RuIr3O8 in Cmmm; DFT-PBEsol; heat of formation -0.97 eV per atom
CrNbSe4 in Pmn2_1; DFT (LDA) (remark: doubtful: it includes the strain energy of another functional's geometry); heat of formation -0.60 eV per atom
CuBiSCl2 in Cmcm; PET-MAD-S 1.6 (machine-learned potential); heat of formation -0.74 eV per atom
InGaScAlO6 in Cm; MACE-MPA-0 (machine-learned potential); heat of formation -2.54 eV per atom
silver sulfide in P4_32_12; PET-MAD-S 1.6 (machine-learned potential); heat of formation -0.12 eV per atom; vs observed: Ag2S (α): formation enthalpy -33 kJ/mol, or -0.114 eV/atom (298.15 K)
ordered CuIn0.5Ga0.5O2 in P-3m1; MACE-MPA-0+D3(BJ) (machine-learned potential); heat of formation -1.33 eV per atom
NaCl-type magnesium selenide; vdW-DF; heat of formation -1.37 eV per atom; vs observed: formation enthalpy -272 kJ/mol, or -1.41 eV/atom (NaCl type (B1), 298 K)
FePtNi6 in Fm-3m; DFT-PBE (remark: doubtful: it includes the strain energy of another functional's geometry); heat of formation -0.05 eV per atom
ordered Hf0.5Zr0.5TiN2O in P1; SevenNet-l3i5 (machine-learned potential); heat of formation -2.02 eV per atom
TaNbC in P3m1; PET-OMat-S (machine-learned potential); heat of formation -0.57 eV per atom
ordered BiTe0.5Se0.5 in R-3m; DFT-PBEsol; heat of formation -0.15 eV per atom
Y3ScIn4Al4N12 in P3m1; DFT-r2SCAN; heat of formation -0.95 eV per atom
W2MoS6 in Cm; r2SCAN+D3(BJ); heat of formation -1.01 eV per atom
YGaAl2O6 in R3; MACE-MPA-0+D3(BJ) (machine-learned potential); heat of formation -3.00 eV per atom
Hf2Zr2Ni7Ge6 in Fmmm; DFT-PBE; heat of formation -0.60 eV per atom
SnCuO2 in P4mm, two-dimensional structure, 1-layer slab; PBE+D3 (remark: doubtful: it includes the strain energy of another functional's geometry); heat of formation -0.65 eV per atom